First-principles data

face-centered cubic nickel, -1.5% uniaxial strain parallel to [111]; DFT-r2SCAN; lattice constant a 3.469 Å; crystallographic density D_x 9.340 g/cm3; avg. NN distance r_NN 2.438 Å; minimum distance from Ni to its nearest neighbors 2.438 Å; longest Ni–X distance (X = first-shell neighbor) 2.468 Å; average transverse strain 0.366 %; vs measured: unstrained Ni (cubic, Fm-3m): a = 3.52 Å (300 K), density = 8.9 g/cm³ (293 K)
Ga2BPAs2 (Imm2), +1% biaxial strain parallel to (001); DFT-HSE06; lattice constant a 3.725 Å; b-axis lattice constant 11.35 Å; lattice parameter c 5.327 Å; crystallographic density D_x 4.881 g/cm3; avg. NN distance r_NN 2.190 Å; minimum distance from B to its nearest neighbors 2.088 Å